Calculated properties

compound	system	theory	remark	result
gas-phase reaction TaCl4(NHEt) → TaCl4(NH2) + C2H4	-	CCSD(T)//PBE0-D3(BJ)	not checked against measurements	one-step activation enthalpy at 298 K 274.6 kJ/mol
reaction of WCl6 with HCOOH to form W(HCOO)Cl5 and HCl in the gas phase	-	r2SCAN-D4//ωB97X-D3(BJ)	the same calculation in ωB97M-V missed its lab check on activation energies; part of the path wasn't followed, so the barrier may be higher	Δ‡H at 298 K (singlet PES, referenced to separated reactants) 87.5 kJ/mol
the gas-phase reaction Be(OMe)2 → BeH(OMe) + HCHO	-	CCSD(T)//PBE0-D3(BJ)	not checked against measurements	one-step activation enthalpy at 298 K 223.5 kJ/mol
the gas-phase reaction In(OiPr)3 → In(OH)(OiPr)2 + propene	-	CCSD(T)//PBE0-D3(BJ)	not checked against measurements	one-step activation enthalpy at 298 K 254.2 kJ/mol
the gas-phase reaction Sn(dmap)2 + H2O → Sn(OH)(dmap) + Hdmap	dmap: 1-dimethylamino-2-propoxo	CCSD(T)//PBE0-D3(BJ)	not checked against measurements; the saddle lies below the separated products; the barrier from the reactants' complex may be much higher	one-step activation enthalpy at 298 K relative to the separated reactants 37.7 kJ/mol
ligand redistribution SiHCl3(g) + SiH2I2(g) → SiCl3I(g) + SiH3I(g)	-	PW6B95-D3(BJ)//ωB97X-D3(BJ)	not checked against measurements	Δ‡H at 298 K (singlet PES, referenced to separated reactants) 180.7 kJ/mol
homogeneous gas reaction AlF3 + SiCl3 → AlF2 + SiCl3F (abstraction route)	-	CCSD(T)//ωB97X-D3(BJ)	the same calculation in ωB97M-V missed its lab check on activation energies; a lower saddle may exist	doublet TS enthalpy relative to isolated reactants (T = 298 K) 26.0 kJ/mol
gas-phase reaction NiCl2 + SiH4 → NiHCl + SiH3Cl	-	CCSD(T)//PBE0-D3(BJ)	not checked against measurements; the saddle lies below the separated products; the program warned about an electronic state; oxidative addition wasn't searched	one-step activation enthalpy at 298 K relative to the separated reactants 49.5 kJ/mol
the gas-phase reaction La(NEt2)3 → LaH(NEt2)2 + EtN=CHMe	-	ωB97M(2)//PBE0-D3(BJ)	not checked against measurements; the saddle lies below the separated products	one-step activation enthalpy at 298 K 91.2 kJ/mol
vapor-phase conversion of Si(CH3)3(N(CH3)2) to SiH(CH3)2(N(CH3)2) through ligand exchange with BH3 (coproduct BH2CH3)	-	PBE0-D3(BJ)//ωB97X-D3(BJ)	not checked against measurements	Δ‡H at 298 K (singlet PES, referenced to separated reactants) 19.1 kJ/mol
the gas-phase reaction AlH2(Me-amd) → AlH2(CH3) + CH3NCNCH3	Me-amd: N,N'-dimethylacetamidinate	r2SCAN+rVV10//PBE0-D3(BJ)	the same calculation in ωB97M-V missed its lab check on main-group barriers; the saddle lies below the separated products; a bond opens before this saddle, over an unknown barrier	ΔH‡(298 K), single step 234.1 kJ/mol
the gas-phase reaction Te(tBu)2 + NH3 → Te(tBu)(NH2) + isobutane	-	ωB97M(2)//PBE0-D3(BJ)	not checked against measurements; the barrier from the reactants' complex may be much higher	one-step activation enthalpy at 298 K relative to the separated reactants 244.6 kJ/mol
gas-phase reaction In(OiPr)3 → InH(OiPr)2 + Me2CO	-	ωB97M(2)//PBE0-D3(BJ)	not checked against measurements	one-step activation enthalpy at 298 K 124.0 kJ/mol
gas-phase reaction ZnH(OSiMe3) → Zn + SiMe3(OH)	-	CCSD(T)//PBE0-D3(BJ)	not checked against measurements	one-step activation enthalpy at 298 K 276.8 kJ/mol
gas-phase reaction WOBr4 + SiH4 → W(O)HBr3 + SiH3Br	-	PBE0-D3(BJ)	not checked against measurements	one-step activation enthalpy at 298 K relative to the separated reactants 64.7 kJ/mol; entropy of activation at 298 K and 1 bar (elementary step, from separated reactants) -143 J/(mol K)
gas-phase reaction WF4 + H2 → WHF3 + HF	-	ωB97M-V//PBE0-D3(BJ)	not checked against measurements; spin-contaminated; the products need a change of spin; oxidative addition wasn't searched	one-step activation enthalpy at 298 K relative to the separated reactants 133.5 kJ/mol; one-step Gibbs free energy barrier at 298 K and 1 bar relative to the separated reactants 166 kJ/mol; one-step Gibbs free energy barrier at 500 K and 1 bar relative to the separated reactants 189 kJ/mol; one-step Gibbs free energy barrier at 700 K and 1 bar relative to the separated reactants 213 kJ/mol
gas-phase reaction Ge(NMe2)4 + NH3 → Ge(NH2)(NMe2)3 + HNMe2	-	ωB97M-V//PBE0-D3(BJ)	not checked against measurements; the barrier from the reactants' complex may be much higher	one-step activation enthalpy at 298 K relative to the separated reactants 123.5 kJ/mol; one-step Gibbs free energy barrier at 298 K and 1 bar relative to the separated reactants 168 kJ/mol; one-step Gibbs free energy barrier at 500 K and 1 bar relative to the separated reactants 198 kJ/mol; one-step Gibbs free energy barrier at 700 K and 1 bar relative to the separated reactants 227 kJ/mol
gas-phase reaction cyclo[CH(SiI3)CHCHCHCH] → cyclo[CHCHCHCHCHI] + SiI2	-	optB88-vdW//PBE0-D3(BJ)	the same calculation in ωB97M-V missed its lab check on main-group barriers; the saddle lies below the separated products	ΔH‡(298 K), single step 215.0 kJ/mol
gas-phase reaction Al(N(CH3)2)3 → AlH(N(CH3)2)2 + CH3NCH2	-	CCSD(T)//PBE0-D3(BJ)	the same calculation in ωB97M-V missed its lab check on main-group barriers	ΔH‡(298 K), single step 184.6 kJ/mol
the gas-phase reaction cyclo[C(CH3)(SiH3)CHCHCHCH] → cyclo[CH(CH3)CHCHCHCH] + SiH2	-	r2SCAN+rVV10//ωB97M-V	the same calculation in ωB97M-V missed its lab check on main-group barriers; the saddle lies below the separated products	ΔH‡(298 K), single step 256.4 kJ/mol
reaction of SiF4 with CH3OH to form SiF3OCH3 and HF in the gas phase	-	ωB97M-V//ωB97X-D3(BJ)	this method missed its lab check on activation energies	Δ‡H at 298 K (singlet PES, referenced to separated reactants) 73.2 kJ/mol
the gas-phase reaction Hf(CH3)2Cp2 + SiH(OSiH3)3 → Hf(Si(OSiH3)3)(CH3)Cp2 + CH4	second reactant: a molecular model of a hydride; surface modeled: silica	r2SCAN-D4//ωB97X-D3(BJ)	not checked against measurements	Δ‡H at 298 K (singlet PES, referenced to separated reactants) 99.4 kJ/mol
H + WOCl4 → HCl + WOCl3 (abstraction, gas phase)	-	PBE0-D3(BJ)//ωB97X-D3(BJ)	the same calculation in ωB97M-V missed its lab check on activation energies; strong spin-orbit coupling is left out	doublet TS enthalpy relative to isolated reactants (T = 298 K) -4.6 kJ/mol
the gas-phase oxidative addition Rh(acac)(CO) + N2H4 → Rh(acac)(NH2)2(CO)	acac: acetylacetonate	r2SCAN-D4//ωB97X-D3(BJ)	the same calculation in ωB97M-V missed its lab check on activation energies; spin-contaminated	Δ‡H at 298 K (singlet PES, referenced to separated reactants) -10.0 kJ/mol